DFT results

- insertion SiHCl3(g) + SiCl2(g) → SiHCl2SiCl3(g): ωB97X-D3(BJ) Hirshfeld partial charge on Si at the reaction center of the product 0.25 e
- the gas-phase reaction H2O + cyclo[OSiH2OSiH2OSiH2OSiH2] → HOSiH2OSiH2OSiH2OSiH2OH, second reactant: a molecular model of a siloxane ring of four Si; surface modeled: silica: ωB97X-D3(BJ) Hirshfeld partial charge on Si at the reaction center of the product 0.49 e
- the gas-phase insertion SiCl4 + SiCl2 → Si2Cl6: ωB97X-D3(BJ) Hirshfeld partial charge on Si at the reaction center of the product 0.24 e
- gas-phase reaction HCl + cyclo[OSiH2OSiH2] → HOSiH2OSiH2Cl, second reactant: a molecular model of a siloxane ring of two Si; surface modeled: silica: ωB97X-D3(BJ) Hirshfeld partial charge on Si at the reaction center of the product 0.44 e